Calculated properties

LDA run on PbSiSe3 (R3m, rhombohedral), Pb-site Ga, dopant: Ga, 25% finished: density of states within about 0.4 eV of the Fermi energy = 0.151 states/eV per atom